- PdPtBi6 (space group C2/m): r2SCAN+rVV10 average volume of palladium atoms by Bader partitioning 21.3 Å³, average volume of platinum atoms by Bader partitioning 24.8 Å³, average volume of bismuth atoms by Bader partitioning 31.7 Å³
- orthorhombic C7H6Cl2OS (space group No. 19): r2SCAN+rVV10 per-atom electron population of the occupied S(3p) states 2.7, S 3p-band center vs. VBM (occupied states) -4.93 eV, per-atom electron population of the occupied Cl(3p) states 5.1, Cl 3p-band center vs. VBM (occupied states) -3.16 eV
- CsSeS (space group P-1): r2SCAN+rVV10 density of states effective mass for electrons 3.0 mₑ, N_C (300 K) 1.3e+20 cm⁻³, E_CB2 − E_CB1 1.11 eV, hole eff. mass 2.0 mₑ, valence-band density-of-states effective mass 3.1 mₑ, valence-band effective DOS at 300 K 1.4e+20 cm⁻³
- orthorhombic La3Cu2Sn3 (space group No. 63): r²SCAN resistivity × MFP, worst axis 56.3 ×10⁻¹⁶ Ω m²
- tetragonal C9H20Br4ClN (space group No. 82): r2SCAN+rVV10 Br quadrupolar coupling constant C_Q (absolute value) 625 MHz, highest-frequency Br NQR line 313 MHz, electric field gradient V_zz at Cl 1.01 ×10²¹ V/m², η of the EFG at Cl 0.00, Cl quadrupolar coupling constant C_Q (absolute value) 2.00 MHz, highest-frequency Cl NQR line 0.999 MHz
- MgAu10 (space group C2/m): r²SCAN unscreened Drude plasma energy 7.09 eV, lowest bare plasma energy over all polarisations 6.87 eV, Q_LSP (−ε′/ε″) at 633 nm 3.8, solar-weighted absorptance of an optically thick sample 21 %, luminous transmittance of a 10 nm thick film 56 %, energy width ΔE of the hyperbolic window 0.00 eV
- monoclinic ZnCoF5 (space group No. 15): r2SCAN+U per-atom electron population of the occupied Zn(3d) states 9.9, Zn 3d-band center vs. VBM (occupied states) -2.97 eV, per-atom electron population of the occupied Co(3d) states 6.6, Co 3d-band center vs. VBM (occupied states) -4.62 eV, per-atom electron population of the occupied F(2p) states 5.7, F 2p-band center vs. VBM (occupied states) -2.61 eV
- triclinic Ba(OH)Br·4H2O (space group No. 2): r2SCAN+rVV10 electron effective mass along a direction 20° from [100] 0.44 mₑ, effective electron mass at 7° to the [101] direction 0.46 mₑ, electron effective mass m* along a direction tilted 2° from the reciprocal axis b* 0.60 mₑ
- monoclinic Na5TaO5 (space group No. 15): r²SCAN electric field gradient V_zz at Ta 24.4 ×10²¹ V/m², η of the EFG at Ta 0.55, Ta quadrupolar coupling constant C_Q (absolute value) 1872 MHz, highest-frequency Ta NQR line 388 MHz
- SrMgZn2Ga2 (space group P-3m1): r²SCAN shortest Zn–Ga bond length 2.53 Å, shortest Mg–Zn bond length 2.90 Å, shortest Sr–Ga bond length 3.33 Å
- hexagonal YSc2Zn6 (space group No. 191): r²SCAN elastic stiffness constant C11 180 GPa, elastic stiffness constant C12 45.0 GPa, elastic stiffness constant C13 49.1 GPa, elastic stiffness constant C33 103 GPa, elastic stiffness constant C44 48.8 GPa
- monoclinic Ag5In2Cl12 (space group No. 12): r2SCAN+rVV10 DOS(E_F) 0.087 per eV per atom
- stannite-type CuZn2GaS4: r2SCAN with spin–orbit coupling r2SCAN band gap with spin-orbit coupling 1.74 eV
- ε-FeO(OH): r2SCAN+U theoretical minimum direct band gap 2.26 eV
- monoclinic Cs2K3IrO6 (space group No. 12): r²SCAN mean atomic volume 19 Å³ per atom
- rhombohedral LiSr3RuO6 (space group No. 167): r²SCAN rigidity modulus 56.6 GPa, E-modulus 144 GPa, transverse contraction ratio 0.27, D_calc 5.21 g/cm^3, hydrostatic bulk modulus 105 GPa, universal anisotropy index A^U 0.19
- triclinic Ca8Zn4Ge5Si3O28 (space group No. 1): HSE theoretical band gap E_g 5.3 eV
- Ba2DyReO6 (space group Fm-3m): r²SCAN (remark: 4f levels left out) theoretical band gap in the presence of spin-orbit coupling 0.00 eV
- Ca2PdAu3Zn4 (space group P-4m2): r²SCAN unscreened Drude plasma energy 4.82 eV, lowest bare plasma energy over all polarisations 4.58 eV, lowest volume plasmon energy E_p 8.59 eV, Q_LSP (−ε′/ε″) at 633 nm 1.0, solar-weighted absorptance of an optically thick sample 26 %, luminous transmittance of a 10 nm thick film 34 %
- Ca2Au3Zn4Ge (space group P-4m2): r²SCAN per-atom electron population of the occupied Ge(4p) states 3.7, band center ε_4p − E_F of occupied Ge states -3.15 eV
- monoclinic Sr6AsP2N (space group No. 14): r2SCAN+rVV10 out-of-plane hole effective mass (⊥ ab) 1.7 mₑ, hole effective mass along the b axis 2.4 mₑ, hole effective mass along a 3.2 mₑ
- monoclinic Sc4Hf2Sn3N3 (space group No. 15): r²SCAN per-atom electron population of the occupied Sn(5p) states 2.9, band center ε_5p − E_F of occupied Sn states -3.25 eV, per-atom electron population of the occupied N(2p) states 4.1, band center ε_2p − E_F of occupied N states -5.01 eV
- monoclinic VNiSi (space group No. 11): r²SCAN mean atomic volume 12 Å³ per atom
- tetragonal ZnFeSnO4 (space group No. 91): r2SCAN+U unsigned on-site spin magnetic moment (Fe, w/ SOC) 3.34 Bohr magnetons